Computed values

B in place of one Si atom 1.9 Å below the Co/Si-terminated CoSi2(110) surface was studied in rev-vdW-DF2 (remark: this method missed its lab check on pure metals), where its substitution energy of B for Si (B referenced to gas-phase BH3 minus 3/2 H2, Si to solid Si) equals 0.04 eV and its E_seg (vs. equivalent site 3.8 Å deep, negative when this site is preferred) equals -0.28 eV.
An O atom (bonded to C and Al, and to Zn of the surface) of intact adsorbed AlMe2(OiPr) on bare a-InGaZnO4 surface (surface coverage 0.86 nm⁻²) was studied in r2SCAN+rVV10 (remark: one small patch, and a learned potential made the glass), where its length of the O–C bond equals 1.46 Å, its length of the O–Al bond equals 1.86 Å, its adsorbate–substrate bond distance d(O–Zn) equals 1.96 Å and its z coordinate relative to the highest non-hydrogen atom of the slab without adsorbate equals 0.3 Å.
Within LAK + defect scattering theory, the point defect Vac_Ta in hexagonal TaSi2 (P6_222) (remark: not checked against measurements) is found to have a direction-averaged residual resistivity per atomic percent in the dilute limit of 66.4 μΩ cm per at.%.
The reaction La(CH3COO)3* → La vacancy + La(CH3COO)3(g) at a top La atom (originally bonded to 9 F) on LaF3(0001) surface (in-plane supercell area: 1.33 nm2) was studied in ωB97M-V//r2SCAN+rVV10 (remark: not checked against measurements), where its etch product desorption energy equals 6.70 eV.